| Compound | Space group | Case | Functional | Remark | Result |
|---|---|---|---|---|---|
| wurtzite GaN | P63mc | Cd on Ga's site next to a vacancy of N, net spin 1 μB at charge +1 and 0 μB at charge 0 | HSE06 hybrid DFT | one charge is never the lowest (negative U) | transition level above valence band (+1/0) 0.60 eV; transition level below conduction band (+1/0) 2.62 eV |
| a-InGaZnO4 with interstitial O | - | at a site where it rests at charge 0 as a peroxide ion, with O bonded to Ga at 1.86 Å, and O bonded to Zn at 2.01 Å, In at 2.15 Å | r2SCAN meta-GGA | a learned potential made the glass; not checked against measurements, and a related check on crystals missed; one site in one model | transition level above valence band (0/-2) 0.66 eV |
| vacancy of Zr in free-standing monolayer ZrNCl (β) | - | - | rev-vdW-DF2 | such values missed their lab check | transition level above valence band (+2/+1) -0.07 eV; transition level below conduction band (+2/+1) 1.98 eV; transition level relative to the vacuum level (+2/+1) -6.95 eV; transition level above valence band (+1/0) 0.29 eV; transition level below conduction band (+1/0) 1.62 eV; transition level relative to the vacuum level (+1/0) -6.59 eV |
| 4H-silicon carbide | P6_3mc, #186 | nearest-neighbor Va_Si–Va_Si pair, Si_k–Si_k site pair, M(q = 0) = 2 μ_B, M(q = -1) = 3 μ_B | DD-r2SCAN | the same atoms are lower as another defect; the spin is unsure; may be a broken-symmetry spin state | transition level above valence band (0/-1) 1.86 eV; transition level below conduction band (0/-1) 1.64 eV |
| C on S's site in free-standing monolayer 1T-ZrS2 | - | - | HSE06 hybrid DFT | one charge is never the lowest in HSE06 (negative U); such values missed their lab check | transition level above valence band (+2/+1) 0.94 eV; transition level below conduction band (+2/+1) 1.11 eV; transition level relative to the vacuum level (+2/+1) -6.17 eV; transition level above valence band (-1/-2) 1.08 eV; transition level below conduction band (-1/-2) 0.97 eV; transition level relative to the vacuum level (-1/-2) -6.03 eV |
| wurtzite zinc oxide | P6_3mc, #186 | point defect Ge_Zn | r2SCAN with HSE06 band edges + a hydrogenic model with r2SCAN's band mass | the host's gap may be too narrow | transition level above valence band (+2/+1) 2.41 eV; transition level below conduction band (+2/+1) 0.13 eV; transition level above valence band (+1/0) 2.51 eV; transition level below conduction band (+1/0) 0.03 eV |
| monoclinic hafnium oxide | - | point defect Co_i, μ_tot(q = +2) = 1 μB, μ_tot(q = +1) = 2 μB | HSE06 hybrid DFT | - | transition level above valence band (+2/+1) 3.06 eV; transition level below conduction band (+2/+1) 2.66 eV |
| beta-silicon nitride | - | point defect Si_i, ground-state structure at each charge state q | DD-r2SCAN | the spin is unsure; not checked against measurements | transition level above valence band (+1/0) 4.20 eV; pressure coefficient of the transition level's height above the valence band (+1/0) 6 meV/GPa; pressure coefficient of the transition level's depth below the conduction band (+1/0) 8 meV/GPa |
| zinc-blende SiGe | - | vanadium interstitial, ordered phase of the alloy, minimum-energy defect configuration at each q | HSE06 hybrid DFT | the spin is unsure; not checked against measurements | transition level above valence band (+2/+1) 0.42 eV; pressure coefficient of the transition level's height above the valence band (+2/+1) -6 meV/GPa; pressure coefficient of the transition level's depth below the conduction band (+2/+1) -12 meV/GPa |
| m-zirconia | - | point defect Si_Zr, ground-state structure at each charge state q | HSE06 hybrid DFT | not checked against measurements | transition level above valence band (+1/0) 0.81 eV; pressure coefficient of the transition level's height above the valence band (+1/0) -22 meV/GPa; pressure coefficient of the transition level's depth below the conduction band (+1/0) 19 meV/GPa |
| Se adatom on freestanding monolayer 1T-ZrSe2 | - | - | r2SCAN+rVV10 | such values missed their lab check | transition level above valence band (+2/0) -0.35 eV; transition level below conduction band (+2/0) 1.19 eV; transition level relative to the vacuum level (+2/0) -6.34 eV; transition level above valence band (0/-2) 1.01 eV; transition level below conduction band (0/-2) -0.17 eV; transition level relative to the vacuum level (0/-2) -4.98 eV |
| Te adatom on free-standing monolayer 2H-WS2 | - | - | r2SCAN+rVV10 + spin-orbit coupling | such values missed their lab check | transition level above valence band (+1/0) -0.26 eV; transition level below conduction band (+1/0) 1.98 eV; transition level relative to the vacuum level (+1/0) -5.99 eV; transition level above valence band (0/-1) 2.06 eV; transition level below conduction band (0/-1) -0.35 eV; transition level relative to the vacuum level (0/-1) -3.66 eV |
| single interstitial Ca atom in a-Si4O5N2 | - | cell average, taking the minimum-energy configuration from each cell | r2SCAN meta-GGA | not checked against measurements; a learned potential made the glass | transition level above valence band (+2/0) 2.02 eV |
| interstitial vanadium inside the layer in free-standing monolayer 2H-MoSe2 | - | - | r2SCAN+rVV10 + spin-orbit coupling | such values missed their lab check | transition level above valence band (+1/0) 0.76 eV; transition level below conduction band (+1/0) 0.70 eV; transition level relative to the vacuum level (+1/0) -4.72 eV; transition level above valence band (0/-1) 1.58 eV; transition level below conduction band (0/-1) -0.11 eV; transition level relative to the vacuum level (0/-1) -3.90 eV |
| an adatom of Y on free-standing monolayer 1T-SnS2 | - | - | HSE06 hybrid DFT | the defect holds the carrier little better than the perfect sheet does; a charge is only barely stable; such values missed their lab check | transition level above valence band (+2/+1) 0.22 eV; transition level below conduction band (+2/+1) 2.31 eV; transition level relative to the vacuum level (+2/+1) -7.22 eV |
| quartz (silica) | P3_221, #154 | point defect Cu_i, net spin moment: 1 μB for charge +2, 0 μB for charge +1, metastable defect configuration for charge +1 | HISS | this method missed its lab check | transition level above valence band (+2/+1) 1.97 eV; transition level below conduction band (+2/+1) 7.01 eV |